DFT results

1. BiZnInS4 (space group Imma): r²SCAN electrons per atom (filled shells, Bi 6s) 2.0, band centre from the valence band top (filled shells, Bi 6s) -9.68 eV, electrons per atom (filled shells, Bi 6p) 2.1, electrons per atom (filled shells, Zn 3d) 10, band centre from the valence band top (filled shells, Zn 3d) -6.76 eV, electrons per atom (filled shells, In 5s) 0.9
2. Zr2Ni2Ge (space group No. 15): r²SCAN states at the Fermi level per eV per atom of its element (Zr 4d) 1.11, states at the Fermi level per eV per atom of its element (Ni 3d) 0.60, states at the Fermi level per eV per atom of its element (Ge 4s) 0.026, states at the Fermi level per eV per atom of its element (Ge 4p) 0.33
3. AuBS2 (space group No. 15): HSE computed band gap 2.27 eV
4. SrAuZn11 (space group No. 12): r²SCAN mean Bader basin volume (Sr) 18.1 Å³, mean Bader basin volume (Au) 22.3 Å³, mean Bader basin volume (Zn) 15.6 Å³
5. Ho6FeBi2 (space group No. 189): r2SCAN+rVV10 field gradient Vzz (Fe) -0.74 ×10²¹ V/m², field gradient's asymmetry (Fe) 0.00, field gradient Vzz (Bi) -5.04 ×10²¹ V/m², field gradient's asymmetry (Bi) 0.00, quadrupole coupling size (Bi) 51.4 MHz, highest NQR line (Bi) 8.56 MHz
6. Cu2(OH)3Cl (space group P21/c): r2SCAN+U mean field temperature 85 K, Curie Weiss temperature -79 K
7. Sc2InIrO8 (space group No. 65): r²SCAN states at the Fermi level per eV per atom of its element (Sc 3d) 0.024, states at the Fermi level per eV per atom of its element (In 5s) 0.004, states at the Fermi level per eV per atom of its element (In 5p) 0.006, states at the Fermi level per eV per atom of its element (Ir 5d) 0.61, states at the Fermi level per eV per atom of its element (O 2p) 0.16
8. Ga4GeS7 (space group No. 7): r²SCAN electron mass (along a) 0.27 m_e, electron mass (along b) 0.40 m_e, electron mass (normal to the ab plane) 1.4 m_e
9. CsKPdCl6 (space group No. 149): r2SCAN+rVV10 hole mass (in the ab plane) 23 m_e, hole mass (along c) 12 m_e
10. C16H18OS (space group No. 2): r2SCAN+rVV10 electrons per atom (filled shells, S 3p) 2.8, band centre from the valence band top (filled shells, S 3p) -4.52 eV
11. HfMo2Ga2 (space group P4/mbm): r²SCAN colour CIELAB (L*) 76, colour CIELAB (a*) -3, colour CIELAB (b*) -1, colour CIELAB (C*) 3
12. LaBiO4 (space group No. 15): r²SCAN computed least direct gap 1.51 eV, computed band gap with spin-orbit coupling 1.48 eV
13. Li3Ru2O6 (space group No. 12): r²SCAN computed band gap 0.26 eV
14. Sr2CaPaO6 (space group No. 14): r²SCAN volume 15.7 Å³/atom
15. C18H14N4O6Zn (space group No. 2): r2SCAN+rVV10 elastic constant (C11) 20.7 GPa, elastic constant (C12) 16.3 GPa, elastic constant (C13) 10.5 GPa, elastic constant (C22) 31.2 GPa, elastic constant (C23) 23.3 GPa, elastic constant (C33) 61.9 GPa
16. Hf3P2 (space group No. 62): r²SCAN bulk modulus 159 GPa
17. C13H12N2O2 (space group No. 4): r2SCAN+rVV10 mean Bader basin volume (C) 10.5 Å³, mean Bader basin volume (H) 6.2 Å³, mean Bader basin volume (O) 15.3 Å³, mean Bader basin volume (N) 9.8 Å³
18. ordered Cs0.25Rb0.5K0.25Cl (space group No. 10): r2SCAN+rVV10 computed band gap 5.43 eV
19. CePd2In (space group No. 194): r²SCAN field gradient Vzz (Pd) 3.00 ×10²¹ V/m², field gradient's asymmetry (Pd) 0.03, quadrupole coupling size (Pd) 47.9 MHz, highest NQR line (Pd) 14.4 MHz, field gradient Vzz (In) 18.2 ×10²¹ V/m², field gradient's asymmetry (In) 0.00
20. CuVS3 (space group No. 62): r²SCAN formation energy -0.73 eV/atom
21. Sr3In2P4 (space group No. 58): r2SCAN+rVV10 electron effective mass 0.22 m_e
22. Sc4ZrRh5 (space group No. 123): r²SCAN colour CIELAB (L*) 72, colour CIELAB (a*) 7, colour CIELAB (b*) 16, colour CIELAB (C*) 17
23. Cs2CaPuI6 (space group Fm-3m): r2SCAN+U magnetisation 0.14 T
24. CaLaMg2Co (space group No. 123): r²SCAN volume 27.3 Å³/atom